First-principles data

DFT-HSE06 run on Hf3Zn2In (space group No. 123) (remark: doubtful: it includes the strain energy of another functional's geometry) finished: formation energy = -0.2 eV/atom
DFT-HSE06 run on LaIrCoO6 (space group No. 149) (remark: doubtful: it includes the strain energy of another functional's geometry) finished: formation energy = -1.6 eV/atom
WC run on LaRhNiSi2 (space group No. 129) (remark: doubtful: it includes the strain energy of another functional's geometry) finished: formation energy = -1.0 eV/atom
MS-B86bl run on InAlPSb (space group P3m1) (remark: doubtful: it includes the strain energy of another functional's geometry) finished: formation energy = -0.2 eV/atom
PET-OMat-S (machine-learned potential) run on Y8Ge3Se5 (space group No. 166) finished: formation energy = -1.6 eV/atom
DFT-r2SCAN run on Pb2SnMgTeS3 (space group No. 2) finished: formation energy = -0.7 eV/atom
DFT-r2SCAN run on Au7Ag3 (space group No. 12) finished: formation energy = -0.1 eV/atom
DFT-PBEsol run on In2AlSb3 (space group No. 36) finished: formation energy = 0.0 eV/atom
DFT-r2SCAN run on Co2VSiGe (space group No. 63) finished: formation energy = -0.1 eV/atom
DFT (LDA) run on Zn3CoF8 (space group No. 12) (remark: doubtful: it includes the strain energy of another functional's geometry) finished: formation energy = -2.3 eV/atom
r2SCAN+D3(BJ)-ATM+SOC run on In2SeS (space group No. 186), 2D form, 1-layer slab finished: formation energy = -0.7 eV/atom
r2SCAN+rVV10 run on NaAgTeI6 (space group No. 146) finished: formation energy = -0.7 eV/atom
DFT (LDA) run on Rh5Cu (space group No. 123) (remark: doubtful: it includes the strain energy of another functional's geometry) finished: formation energy = 0.1 eV/atom
DFT (LDA) run on Rb2AgTaS4 (space group Fddd) (remark: doubtful: it includes the strain energy of another functional's geometry) finished: formation energy = -1.2 eV/atom
DFT-PBEsol run on ScPtGa (space group No. 189) finished: formation energy = -1.1 eV/atom
PET-MAD-S 1.6 (machine-learned potential) run on Ag3Zn2F8 (space group No. 12) finished: formation energy = -1.8 eV/atom
PET-OMat-S (machine-learned potential) run on CuCdGaS3 (space group No. 8) finished: formation energy = -0.6 eV/atom
DFT-PBEsol run on SrNiGeN (space group No. 129) finished: formation energy = -0.6 eV/atom
DFT-r2SCAN run on Sr2Sb2O2S3 (space group C2/m) finished: formation energy = -1.7 eV/atom
DFT-PBEsol run on Sc2HfGe2 (space group No. 127) finished: formation energy = -0.8 eV/atom
rev-vdW-DF2 run on Hf2Ti2Te5SSe2 (space group No. 1) finished: formation energy = -1.0 eV/atom
DFT-PBEsol run on BaSrLa2CoTe2O12 (space group No. 146) finished: formation energy = -2.2 eV/atom
r2SCAN+rVV10 run on MgNiO3 (space group No. 62) finished: formation energy = -1.7 eV/atom
DFT-PBEsol run on MgRuO4 (space group No. 88) (remark: doubtful) finished: formation energy = -1.4 eV/atom
DFT-r2SCAN run on MgZnSi2Sb2As2 (space group No. 5) finished: formation energy = -0.2 eV/atom
DFT-PBEsol run on LaLu2AlO6 (space group No. 31) finished: formation energy = -3.2 eV/atom
PET-OMAD-S (machine-learned potential) run on V5Mo7 (space group No. 12) finished: formation energy = -0.1 eV/atom
PET-OMAD-S (machine-learned potential) run on YHfCu4 (space group P4/mmm) finished: formation energy = -0.1 eV/atom
PBEsol+D3(BJ) run on chalcopyrite-ordered InGaAs2 (remark: doubtful: it includes the strain energy of another functional's geometry) finished: formation energy = -0.2 eV/atom
PET-OMat-S+D3(BJ) (machine-learned potential) run on Cs2CdAsH (space group No. 11) finished: formation energy = -0.3 eV/atom
r2SCAN+rVV10 run on ScTi2NbC4 (space group No. 74) finished: formation energy = -0.9 eV/atom
PET-OMat-S (machine-learned potential) run on scandium sesquiselenide (Sc2Se3) (space group No. 11) finished: formation energy = -1.7 eV/atom